Simulation summary

[r2SCAN ΔSCF on HSE06 geometries] Si4O5N2 on Si(001), Si atom (bonded to 1 H at 1.47 Å, 2 O at 1.61 to 1.62 Å and 1 N at 1.72 Å; 1.9 Å from the defect's centre; 4.6 Å into the amorphous Si4O5N2 from the other interface) at an O vacancy (charge +1; spin moment 1 μB; 4.7 Å into the amorphous Si4O5N2 from the interface) in a stack (remark: atoms' shifts narrowly missed their lab check; one small model of the interface; the mean of any spin-split line; atoms move off their sites; a bond of the stack has broken; the frozen core made Si's shifts 12% too large in test molecules; includes this model's interface dipole): Si 2p CLS vs. the average BE inside defect-free Si = 3.44 eV
[HSE06 ΔSCF] HfO2/SiO2 on Si0.75Ge0.25(001) strained to Si, Si atom (bonded to 3 Si at 2.34 to 2.42 Å; 2.3 Å from the defect's centre; 3.1 Å into the Si0.75Ge0.25 from the Si0.75Ge0.25/SiO2 interface at the channel's upper face) at a Si vacancy (charge -1; spin moment 1 μB; 1.7 Å into the Si0.75Ge0.25 from the Si0.75Ge0.25/SiO2 interface at the channel's upper face) in a stack (remark: atoms' shifts narrowly missed their lab check; one small model of the interface; the alloy is an ordered stand-in; the mean of any spin-split line; atoms move off their sites; includes a move of the unpaired electrons, which photoemission may not show; the frozen core made Si's shifts 12% too large in test molecules): ΔEB(Si 2p) relative to the same atom in the defect-free system = -0.98 eV
[r2SCAN ΔSCF on HSE06 geometries] SiO2 on (1-100) 4H-SiC, Si atom (bonded to 4 O at 1.59 to 1.77 Å; 3.9 Å from the defect's centre; 3.0 Å into the amorphous SiO2 from the interface) at an O vacancy (charge +2; 4.6 Å into the amorphous SiO2 from the interface) in a stack (remark: atoms' shifts narrowly missed their lab check; one small model of the interface; atoms move off their sites; the frozen core made Si's shifts 12% too large in test molecules; includes this model's interface dipole; not converged with the cell's size): Si 2p XPS peak shift toward higher binding energy relative to the mean line inside defect-free 4H-SiC = 3.85 eV
[HSE06 ΔSCF] SiO2 layer on the (111) surface of silicon, Si atom (bonded to 3 O at 1.62 to 1.65 Å and 1 Si at 2.33 Å; 1.5 Å from the defect's centre; 1.7 Å into the amorphous SiO2 from the interface) at an O vacancy (charge 0; 2.5 Å into the amorphous SiO2 from the interface) in a stack (remark: atoms' shifts narrowly missed their lab check; one small model of the interface; the frozen core made Si's shifts 12% too large in test molecules): ΔEB(Si 2p) relative to the same atom in the defect-free system = -0.64 eV